Computed values

| crystal | symmetry | system | theory | remark | net magnetic moment of the simulation cell (spin only) [Bohr magnetons] | maximum atom-resolved spin moment [Bohr magnetons] |
|---|---|---|---|---|---|---|
| Cs2ZnPo2 | C2/c | barium incorporated on the cesium sublattice, 1 in 12 | MS1 | doubtful: the moment doesn't fit the electron count, so bands are partly filled on this k-mesh | 0.778 | 0.145 |
| ScSnF5 | C2/c | neutral F vacancy (next to 1 Sc and 1 Sn), 28-atom cell | MS1 | - | 1 | 0.345 |
| 2H-YCuO2 | P63/mmc | Ir substituting for Cu, 25% Ir | DFT-LDA | doubtful: the moment doesn't fit the electron count, so bands are partly filled on this k-mesh | 1.156 | 0.990 |
| CsLaPbF6 | P3 | neutral interstitial lanthanum, 27-atom cell | r2SCAN meta-GGA | doubtful | 0.333 | 0.061 |